Computed values

Nb₂SnS [Imm2, #44], (010) facet, film 5.3 angstroms in thickness by PBEsol -> WF 4.3 eV
SrNi2Ge2 [I4/mmm], (101) surface, 3.8 Å film by r2SCAN+rVV10 -> WF 4.7 eV